* in-plane Si diffusion in the Σ5 (210)/[001] symmetric tilt GB of BCC W: PBEsol (remark: the same calculation in r2SCAN missed its lab check; may depend on the cell's width) relative stability of the Si_W–V_W pair (energy above the most stable Si state there) 1.44 eV